DFT results

[PBEsol] MAX-phase Mo₂GaC, +2% uniaxial deformation along [1-100], cell otherwise fixed (remark: without LO-TO splitting): highest zone-center phonon frequency = 620 cm-1
[PBEsol] Cd₆ZnTe₇ (space group R3m): bulk modulus = 42 GPa
[TASK] half-Heusler LiCaP (remark: doubtful): hole mass (harmonic mean over directions) = 2.455 m_e
[HSE06] LaPt₂Zn₃ (space group P6/mmm), fixed SrPt₂Zn₃ cell: calculated band gap = 0.0 eV
[PBEsol+SOC] rhombohedral BFO (space group R3c), biaxial ε_∥ = -3%, (0001) plane: largest spin moment on one atom = 3.587 μB, largest orbital moment on one atom, in size = 0.026 μB; vs observed: unstrained BiFeO3 (perovskite, R3c): ordered moment 3.7 μB (for Fe, neutron diffraction)
[r²SCAN+rVV10] Mo₂SSeTe₂ (space group Pm), fixed Ti₂SSeTe₂ cell: mean distance to the nearest neighbour = 2.571 Å, mean distance from the Mo site to its 6 nearest neighbours = 2.666 Å
[MS0] La2AgSi (space group Fm-3m): density of states within about 0.2 eV of the Fermi level = 0.939 states/eV per atom, mean Fermi velocity = 2.496 10⁵ m/s
[LDA] GaAl2N2P (space group Cm) (remark: doubtful: it includes the strain energy of another functional's geometry): formation energy = -1.0 eV/atom
[r2SCAN] Sc₃AlN₄ (space group R-3m), biaxial ε_∥ = -1%, (0001) plane: volume = 10 Å³/atom
[HSE06] Ta₂NiIrPt₂Zn₂ (space group C222): lowest optical phonon at the zone centre (negative if imaginary) = 70.35 cm⁻¹
[PET-OMat-S (machine-learned potential)] CoPdNi₂ (space group R3m), biaxial ε_∥ = -1.2%, (0001) plane: lowest optical phonon at the zone centre (negative if imaginary) = 74.41 cm⁻¹
[RPA@r²SCAN] NaLaTi₂O₆ (sodium lanthanum titanate) (space group R3) (remark: doubtful: it includes the strain energy of another functional's geometry): formation energy = -3.2 eV/atom